First-principles data

- isolated Pb atom on a suspended pristine 1T-TiS<sub>2</sub> monolayer, at its adsorption site: r²SCAN+rVV10 (remark: the spin state depends on the k-mesh) Hirshfeld atomic spin moment, Pb 0.01 Bohr magnetons, total magnetization 0.98 Bohr magnetons
- single Pb atom on unsupported graphene with a six-carbon pore, one hexagon in size, whose 6 pore-edge atoms are substituted by O, at its adsorption site: r²SCAN+rVV10 (remark: the spin state depends on the k-mesh) Hirshfeld atomic spin moment, Pb 0.88 Bohr magnetons, total magnetization 1.72 Bohr magnetons